formula  symmetry  system  functional  remark  result
Ca₅GaGe₂  I4/mcm  -  LDA  doubtful: the average over energy may be far from the value at the Fermi level itself, and can even change the other way  density of electronic states g(E) within roughly 0.4 eV on either side of the Fermi level 0.644 states/eV per atom
2H delafossite silver aluminum oxide  -  Co substitutional on Al, 1 out of 8  HSE06  -  substitution energy E_sub 4.26 eV
Co₅NiIn₂  I4/mmm  -  SevenNet-0 (machine-learned potential)  -  average volume per atom 13.1 Å3/atom
AlGa4NP4  P1  -  PBE0  doubtful: it includes the strain energy of another functional's geometry  ΔH_mix relative to Al₅NP₄ (I4̄) and Ga₅NP₄ (I4̄) -7.505 meV atom⁻¹
Co₆NiGe₄  P3m1  neutral Ge monovacancy (next to 10 Co), cell size N_atoms = 33  PBEsol  -  mean outward relaxation of the nearest neighbours around the defect -0.118 Å; maximum change in position of a host atom 1.195 Å
A15 Nb₃Si  Pm3̄n  Bi substitutional on Si, with 6.25% bismuth  PBEsol  -  density of electronic states g(E) within roughly 0.4 eV on either side of the Fermi level 1.028 states/eV per atom
CrFe₃Sb₄  P3̄m1  -  HSEsol  -  net magnetic moment μ 1.41 μB/atom
ordered Li₂SiTe₀.₅Se₂S₀.₅  Cm  -  AK13  -  directional harmonic mean hole mass ⟨1/m_h*⟩⁻¹ 1.720 m_e
tantalum disilicide  P3₁12  Sc substitutional on Ta, 1 out of 9  HSE06  -  density of electronic states g(E) within roughly 0.4 eV on either side of the Fermi level 0.218 states/eV per atom
ordered LaZn₂Ga₀.₅Al₁.₅  C222  Hf substitutional on La, 1 out of 6  HSE06  -  density of electronic states g(E) within roughly 0.4 eV on either side of the Fermi level 0.236 states/eV per atom
CaPt₂AlGe  P4/nmm  (100) face, film 6.1 angstroms in thickness  r2SCAN  -  mean nearest-neighbor separation 2.580 Å; z_max − z_min of the slab's atomic positions 4.764 Å; minimum nearest-neighbour distance 2.407 Å
TiRhCoSn  F4̄3m  Zn substitutional on Sn, 1 out of 8  MACE-MPA-0 (machine-learned potential)  not the ground state  substitution energy E_sub -0.19 eV
La10Sn3Sb3  P-62m  neutral Sn vacancy, 32-atom cell, from the pure elements  WC  doubtful: it includes the strain energy of another functional's geometry  energy of formation 3.33 eV
alpha-NbPd₃  -  Hf substitutional on Nb, 1 out of 9  r2SCAN  -  length of lattice vector a 3.909 Å; length of lattice vector c 8.029 Å; mean distance between the dopant and its 12 nearest neighbours 2.811 Å; per-atom volume change ΔV/V_0 0.435 %
UIrGa₅  P4/mmm  neutral Ir monovacancy, 28-atom supercell, referenced to the pure elements  MACE-MPA-0 (machine-learned potential)  -  energy of formation 2.60 eV
WMo₂S₅Te  Cm  nanosheet, thickness 1 layer  rVV10  -  cleaving energy 0.45 J/m2
ScRh₂Si  I4/mmm  -  mBEEF  -  density of electronic states g(E) within roughly 0.2 eV on either side of the Fermi level 0.261 states/eV per atom; Fermi-surface average of v_F 6.814 10⁵ m/s
Mn2FeB2  P4/mbm  (101) surface, 9.0 Å film  HSE06  doubtful  work function Φ 4.18 eV
In3AlN3P  P3m1  neutral N interstitial, 32-atom cell, from the pure elements  LDA  doubtful: it includes the strain energy of another functional's geometry  energy of formation 0.51 eV
VMo5Ge2  P-4m2  neutral V-on-Mo antisite (next to 4 Ge, 8 Mo and 2 V), 32-atom cell, from the pure elements  BEEF-vdW  doubtful: it includes the strain energy of another functional's geometry  energy of formation -0.56 eV
Nb4W5Mo  P4/mmm  Ta substituting for Nb (site 1 of 2), 25% Ta  WC  -  density of electronic states g(E) within roughly 0.4 eV on either side of the Fermi level 0.586 states/eV per atom
RbKMoCl₄Br₂  C2  -  optPBE-vdW  -  calculated VBM–CBM gap 0.00 eV
Lu₅Ir₂  C2/c  (001) face, film 7.0 angstroms in thickness  PBEsol  -  calculated VBM–CBM gap 0.00 eV
Ba₂Pd₃AgSb₄  P4̄m2  neutral interstitial B atom, cell size N_atoms = 30  r2SCAN  -  maximum change in position of a host atom 0.493 Å
Pt₅Pd  P4/mmm  (110) face, film 7.8 angstroms in thickness  r2SCAN+SOC  -  work function Φ 5.53 eV
Ra₂GeO₄  I4/mmm  -  PBEsol  -  directional harmonic mean hole mass ⟨1/m_h*⟩⁻¹ 1.345 m_e; VRH shear modulus G 42.07 GPa; modulus of elasticity (Hill average) 109.1 GPa; elastic stiffness c11 151.9 GPa; elastic stiffness c12 70.42 GPa
lithium manganese dioxide  Fddd  Cd substitutional on Li, 1 out of 8  PBEsol+U  -  total spin magnetic moment of the cell 1 μ_B; maximum site-projected spin moment 4.571 μ_B
U₂PN₂  P3̄m1  Se substitutional on P, 1 out of 6  PET-OMat-S (machine-learned potential)  -  substitution energy E_sub -0.38 eV
Al₂BP₂As  I4̄m2  Ge substitutional on B, 1 out of 5  PBEsol  doubtful  total spin magnetic moment of the cell 0.235 μ_B; maximum site-projected spin moment 0.028 μ_B
wolframite-type scandium orthotantalate  P2/c  Cu substitutional on Sc, 1 out of 4  r2SCAN  -  calculated largest E_g near the Fermi energy 3.030 eV; calculated highest occupied to lowest unoccupied eigenvalue gap 1.026 eV
La₂YSb₂  P4/mbm  Ga substitutional on Sb, 1 out of 16  PBEsol  -  substitution energy E_sub 1.25 eV
Sr₃In₄Al₂  C2/m  (010) face, film 7.3 angstroms in thickness  r2SCAN+D3(BJ)-ATM  -  density of electronic states g(E) within roughly 0.2 eV on either side of the Fermi level 0.691 states/eV per atom